DFT results

With r²SCAN ΔSCF, we obtain for the boron–boron complex (B_N–B_N) in h-BN (at the measured lattice, charge 0, atom: N with 3 B at 1.39 to 1.42 Å, 2.5 Å from the defect) (remark: such values missed their lab check) a N 1s BE shift vs. pristine crystal of -0.78 eV, a N 1s BE shift due to initial-state effects, relative to the perfect lattice of -0.76 eV and a final-state contribution to the N 1s core-level shift relative to the perfect crystal of -0.02 eV.
Calculations on an N atom (bonded to 2 C and Ta; one of 3 alike) of intact adsorbed Ta(NMe2)5 on clean (-111)-oriented monoclinic ZrO2 surface (coverage 0.75 per nm²) with PBEsol ΔSCF on r²SCAN+rVV10 geometries (remark: not checked against measurements; partly dissociated, with a bond stretched by over 18%) yield a N 1s core-level shift vs. N bonded to 2 C and Ta in gas-phase Ta(NMe2)5, averaged over 5 such atoms of 0.22 eV.
Calculations on the germanium–hafnium complex (Ge_Si–Hf_Si) in β-Si3N4 (charge -2, atom: N with 1 Si at 1.65 Å, 1 Hf at 1.92 Å and 1 Ge at 1.93 Å, 1.8 Å from the defect) with r²SCAN ΔSCF (remark: such values missed their lab check) yield a ΔE_B(N 1s) relative to the same site in the perfect lattice of -2.82 eV, a N 1s core-level shift with respect to the site-averaged pristine bulk value of -2.72 eV, an initial-state term of ΔE_B(N 1s) (defective minus perfect crystal, same site) of -2.31 eV and a screening contribution to the N 1s binding-energy shift with respect to the corresponding site in the pristine crystal of -0.51 eV.
Calculations on an N atom (bonded to 3 Ga at 1.87 to 1.90 Å; 2.0 Å from the defect's centre; 4.1 Å into the GaN from the interface at the Ga face (0001) of GaN) at a Ga vacancy (charge +3; 3.4 Å into the GaN from the interface at the Ga face (0001) of GaN) in a stack of Al2O3 on GaN(0001) with PBEsol ΔSCF on HSE06 geometries (remark: atoms' shifts narrowly missed their lab check; one small model of the interface; the glass has partly ordered; includes a wider rearrangement of the stack; atoms move off their sites) yield a N 1s core-level shift relative to the same atom in the defect-free structure of -0.63 eV, a N 1s binding-energy shift excluding final-state screening, vs. the same atom with no defect of -0.15 eV and a contribution of final-state screening to the nitrogen 1s XPS shift compared with the same atom without the defect of -0.48 eV.